Sc6Co5 (space group Immm) by r2SCAN → formation energy -0.21 eV per atom
YAgAuZn (space group F-43m) by r2SCAN → states at Fermi level with spin-orbit coupling 0.59 per eV per atom
BaGeS2 (space group Pmc21) by r2SCAN+rVV10 → shear modulus 25.6 GPa, Young's modulus 64.4 GPa, Poisson ratio 0.26, density 4.38 g/cm³, hydrostatic bulk modulus 44.6 GPa, universal anisotropy index 0.47
ordered Rb0.25K0.75TlCl2 (space group R-3m) by r2SCAN+rVV10 → distance to the next valence band 0.21 eV
chalcopyrite-type AgFeS2 by r2SCAN → field gradient Vzz (Ag) 3.90 ×10²¹ V/m², field gradient's asymmetry (Ag) 0.00, field gradient Vzz (Fe) -0.37 ×10²¹ V/m², field gradient's asymmetry (Fe) 0.00, field gradient Vzz (S) -1.13 ×10²¹ V/m², field gradient's asymmetry (S) 0.84
ScAu3 (space group I4/mmm) by r2SCAN → unscreened plasma energy of free electrons 5.29 eV, least unscreened plasma energy over polarisations 4.60 eV, lowest plasmon 10.77 eV, plasmonic quality −ε1/ε2 at 633 nm 0.20, sunlight absorbed by an opaque piece 41 %, daylight through a 10 nm film 39 %
CaY2Ag (space group P4mm) by r2SCAN → magnetic moment 0.46 μB per atom
Sr3Ga10TiO20 (space group C2/m) by r2SCAN → electrons per atom (filled shells, Ga 4s) 0.5, band centre from the valence band top (filled shells, Ga 4s) -5.45 eV, electrons per atom (filled shells, Ga 4p) 0.8, band centre from the valence band top (filled shells, Ga 4p) -3.20 eV, electrons per atom (filled shells, Ti 3d) 1.9, band centre from the valence band top (filled shells, Ti 3d) -3.01 eV
CaGeWO6 (space group P-31c) by r2SCAN shifted to the HSE06 gap → onset of direct absorption at 1 per μm 4.45 eV, calculated onset above band gap 0.30 eV, onset of direct absorption at 10 per μm 4.79 eV, direct absorption at 589 nm 0.00 per μm, efficiency of an ideal solar cell 0.5 μm thick by direct absorption 0.0 %
SrCaPdGa (space group Amm2) by r2SCAN → permittivity at 633 nm (ε1) -6.5, permittivity at 633 nm (ε2) 10
Ag4O2N2S (space group Pna2_1) by HSE06 → calculated band gap 1.88 eV
La6InSe5 (space group C2/m) by r2SCAN+rVV10 → electrons per atom (filled shells, La 5d) 2.1, electrons per atom (filled shells, La 4f) 0.2, band centre from the Fermi level (filled shells, La 4f) -2.18 eV, electrons per atom (filled shells, In 5s) 1.2, band centre from the Fermi level (filled shells, In 5s) -5.12 eV, electrons per atom (filled shells, In 5p) 2.2